{"formula": "Sc2V2Ge2N", "sg": "I4/mmm", "case": "Ga substituting for Ge, 1 in 10", "xc": "PBEsol+DMFT", "maximum long-time d-shell magnetic moment in the paramagnetic phase [μ_B]": 0.417, "max. d-shell μ_inst [μ_B]": 1.895}
{"formula": "monoclinic vanadium tetraphosphide (VP4)", "sg": "C2/m, #12", "xc": "PBEsol+DMFT", "maximum long-time d-shell magnetic moment in the paramagnetic phase [μ_B]": 0.478, "max. d-shell μ_inst [μ_B]": 1.899, "m*/m_band": 1.470}
{"formula": "tetragonal Cr2InTe4", "sg": "I4_1/amd, #141", "case": "nickel incorporated on the chromium sublattice, 1 out of 8", "xc": "PBEsol+DMFT", "maximum long-time d-shell magnetic moment in the paramagnetic phase [μ_B]": 3.543, "max. d-shell μ_inst [μ_B]": 3.733}
{"formula": "tetragonal Co2ZrSi2", "sg": "I4/mmm, #139", "xc": "PBEsol+DMFT", "maximum long-time d-shell magnetic moment in the paramagnetic phase [μ_B]": 0.116, "max. d-shell μ_inst [μ_B]": 1.355}
{"formula": "triclinic CuZn2P2O8", "sg": "P-1, #2", "xc": "PBEsol+DMFT", "maximum long-time d-shell magnetic moment in the paramagnetic phase [μ_B]": 0.869, "max. d-shell μ_inst [μ_B]": 0.941}
{"formula": "NiRu3Co4Si3Ge", "sg": "Pm", "xc": "PBEsol+DMFT", "maximum long-time d-shell magnetic moment in the paramagnetic phase [μ_B]": 0.478, "max. d-shell μ_inst [μ_B]": 1.489, "m*/m_band": 1.542}
{"formula": "tetragonal Ca2RhN2", "sg": "I4/mmm, #139", "xc": "PBEsol+DMFT", "maximum long-time d-shell magnetic moment in the paramagnetic phase [μ_B]": 0.269, "max. d-shell μ_inst [μ_B]": 1.279, "m*/m_band": 1.201}
{"formula": "tetragonal NbIr3Si2", "sg": "P4/mmm, #123", "xc": "PBEsol+DMFT", "maximum long-time d-shell magnetic moment in the paramagnetic phase [μ_B]": 0.093, "max. d-shell μ_inst [μ_B]": 1.722, "m*/m_band": 1.042}
{"formula": "tetragonal LiNi2P2", "sg": "I4/mmm, #139", "case": "magnesium incorporated on the lithium sublattice, 1 out of 5", "xc": "PBEsol+DMFT", "maximum long-time d-shell magnetic moment in the paramagnetic phase [μ_B]": 0.062, "max. d-shell μ_inst [μ_B]": 0.984}
{"formula": "monoclinic Zr2TiVS8", "sg": "P2/m, #10", "case": "selenium incorporated on the sulfur sublattice (site 4 of 4), 1 out of 16", "xc": "PBEsol+DMFT", "remark": "doubtful: differences from other cells or methods may come from unequal k-meshes, smearings or other settings", "maximum long-time d-shell magnetic moment in the paramagnetic phase [μ_B]": 1.643, "max. d-shell μ_inst [μ_B]": 2.191}
{"formula": "orthorhombic Ta3Ir2PdGaIn2", "sg": "Amm2, #38", "xc": "PBEsol+DMFT", "maximum long-time d-shell magnetic moment in the paramagnetic phase [μ_B]": 0.024, "max. d-shell μ_inst [μ_B]": 0.756, "m*/m_band": 1.002}
{"formula": "Ni3InN", "sg": "Pm-3m", "xc": "PBEsol+DMFT", "maximum long-time d-shell magnetic moment in the paramagnetic phase [μ_B]": 0.028, "max. d-shell μ_inst [μ_B]": 1.016}